First-principles data

Formula & Space group & Functional & Remark & Energy of mixing from PdCuBr6 and PdAgBr6 in the C2/m structure [meV/atom] \\
\hline
Pd$_2$CuAgBr$_{12}$ & C2/m & MACE-MPA-0 (machine-learned potential) & doubtful: it includes the strain energy of another functional's geometry & 0.620 \\